Simulation summary

Q: What does r2SCAN meta-GGA give for the H interstitial in CaPdSr in Pnma?
A: The binding energy of one added H atom is 0.58 eV, the volume that one added H atom takes up is 0.6 Å³ and the change of the cell's net moment with one H atom added is 0.00 μB.